First-principles data

crystal	space group	functional	result
AlCrV	P3m1	DFT (r2SCAN)	plasma frequency 2.57 eV; root-mean-square Fermi velocity 3.01 ×10⁵ m/s; ρλ 24.8 ×10⁻¹⁶ Ω m²; smallest principal plasma frequency 2.51 eV; largest principal plasma frequency 2.59 eV; ρλ product along the best axis 20.6 ×10⁻¹⁶ Ω m²
MgRu6Ga5	Immm	DFT (r2SCAN)	elastic shear modulus 95.6 GPa; Young's modulus 247 GPa; Poisson's ratio σ 0.29; mass density 9.86 g/cm³; bulk modulus under hydrostatic loading 196 GPa; universal elastic anisotropy index 0.33
Ga4MgPt2Y	Amm2	DFT (r2SCAN)	principal EFG component Vzz at the Y site 8.88 ×10²¹ V/m²; Y quadrupolar asymmetry parameter ηQ 0.94; principal EFG component Vzz at the Mg site -1.35 ×10²¹ V/m²; Mg quadrupolar asymmetry parameter ηQ 0.95; magnitude of e²qQ/h at the Mg site 6.50 MHz; frequency of the uppermost Mg NQR line 1.73 MHz
Ag6In2Zn	P42/mnm	DFT (r2SCAN)	avg. Bader vol. (Ag) 18.3 Å³; avg. Bader vol. (Zn) 15.0 Å³; avg. Bader vol. (In) 18.4 Å³
La2Pd3AgGe4	P-4m2	DFT (r2SCAN)	La-5d N(EF) per eV per La atom 0.57; La-4f N(EF) per eV per La atom 0.095; Pd-4d N(EF) per eV per Pd atom 0.25; Ag-4d N(EF) per eV per Ag atom 0.090; Ge-4s N(EF) per eV per Ge atom 0.054; Ge-4p N(EF) per eV per Ge atom 0.41
dolomite-type barium titanium borate	R-3	DFT (r2SCAN)	principal EFG component Vzz at the Ba site 3.35 ×10²¹ V/m²; Ba quadrupolar asymmetry parameter ηQ 0.00; magnitude of e²qQ/h at the Ba site 19.1 MHz; frequency of the uppermost Ba NQR line 9.57 MHz; principal EFG component Vzz at the Ti site 0.75 ×10²¹ V/m²; Ti quadrupolar asymmetry parameter ηQ 0.00
Fe8LaSi5	I4/mcm	DFT (r2SCAN)	dNN(Fe–Si) 2.40 Å; dNN(La–Si) 3.29 Å
La2O8RhRu	P-1	r2SCAN shifted to the HSE06 gap	calculated E_onset − Eg 0.02 eV; direct absorption edge (α = 10 μm⁻¹) 1.68 eV; α_direct at λ = 589 nm 11 per μm; maximum theoretical PV efficiency for a 0.5-micrometer-thick absorber (direct absorption only) 29.9 %